According to DFT-PBEsol, monoclinic Al4Sb3N [Cm, No. 8] has a mean density of states in a window of roughly ±0.4 eV centred on EF of 0.232 states/eV per atom.
According to LDA (VWN), orthorhombic titanium telluride TiTe [Pnma, No. 62] has a mean density of states in a window of roughly ±0.4 eV centred on EF of 0.751 states/eV per atom.
At the TM level, monoclinic Ti2Ge2O7 [C2/m, No. 12] shows a mean density of states in a window of roughly ±0.4 eV centred on EF of 0.387 states/eV per atom, a spin polarisation near the Fermi level of 46.29 % and a maximum site-projected spin moment of 0.727 μB.
According to DFT-PBEsol, cubic calcium gallium oxide Ca3GaO [Pm-3m, No. 221] has a mean density of states in a window of roughly ±0.4 eV centred on EF of 0.574 states/eV per atom and a largest normal-mode wavenumber at the simulation cell's Brillouin-zone center of 348.3 cm^-1.
According to OFR2, NiSn2 [Fm-3m] (remark: doubtful: the k-mesh, or the interpolation on it, may be too coarse) has a mean density of states in a window of roughly ±0.4 eV centred on EF of 0.438 states/eV per atom.
At the DFT-HSE06 level, BaCaNb2B8 [Immm] shows a mean density of states in a window of roughly ±0.4 eV centred on EF of 0.227 states/eV per atom and a largest normal-mode wavenumber at the simulation cell's Brillouin-zone center of 824.4 cm^-1.
According to DFT-PBEsol, tetragonal V-Pd-Pt compound VPd2Pt [P4/mmm, No. 123] has a mean density of states in a window of roughly ±0.4 eV centred on EF of 0.996 states/eV per atom, a spin polarisation near the Fermi level of 71.96 %, a largest normal-mode wavenumber at the simulation cell's Brillouin-zone center of 249.2 cm^-1, a maximum site-projected spin moment of 1.313 μB and an E_mix (ref. VPt3 and VPd3, both Pm-3m) of -16.05 meV per atom.
At the DFT-PBEsol level, monoclinic strontium indium gallium silicide Sr6In2GaSi3 [C2, No. 5] shows a mean density of states in a window of roughly ±0.4 eV centred on EF of 0.472 states/eV per atom, a Voigt–Reuss–Hill shear modulus of 27.03 GPa, a VRH Young's modulus of 65.64 GPa, a largest normal-mode wavenumber at the simulation cell's Brillouin-zone center of 253.0 cm^-1, an E_mix (ref. Sr2InSi and Sr2GaSi, both Amm2) of 2.835 meV per atom and a Hill-averaged Poisson ratio of 0.214.